Simulation summary

a calculation of effective masses (r2SCAN on HSE06's structure, without spin-orbit coupling) run on ZrNbO4F (P2221) finished: holes' distance to the next band at their edge = 0.06 eV
a calculation of effective masses (r2SCAN on HSE06's structure, without spin-orbit coupling) run on InRbBr4 (Pnna) finished: holes' distance to the next band at their edge = 0.08 eV
a calculation of effective masses (r2SCAN on HSE06+D3's structure, without spin-orbit coupling) run on In2S5 (C2/c) finished: holes' distance to the next band at their edge = 0.06 eV
a calculation of effective masses (r2SCAN on HSE06's structure, without spin-orbit coupling) run on VMg2N3 (Cmc2_1) finished: holes' distance to the next band at their edge = 0.03 eV
a calculation of effective masses (r2SCAN on HSE06's structure, without spin-orbit coupling) run on Mg3MoO6 (R3) finished: holes' distance to the next band at their edge = 0.10 eV
a calculation of effective masses (r2SCAN on HSE06's structure, without spin-orbit coupling) run on NbAlO4 (Cmmm) finished: holes' distance to the next band at their edge = 0.50 eV
a calculation of effective masses (r2SCAN on HSE06's structure, without spin-orbit coupling) run on ZnTe finished: holes' distance to the next band at their edge = 0.00 eV
a calculation of effective masses (r2SCAN on HSE06+D3's structure, without spin-orbit coupling) run on SnTe2 (I-42d) finished: holes' distance to the next band at their edge = 0.11 eV
a calculation of effective masses (r2SCAN on HSE06's structure, without spin-orbit coupling) run on Mg2AsN3 (Cmc21) finished: holes' distance to the next band at their edge = 0.00 eV
a calculation of effective masses (r2SCAN on HSE06's structure, without spin-orbit coupling) run on Ti3SnO8 (Immm) finished: holes' distance to the next band at their edge = 0.55 eV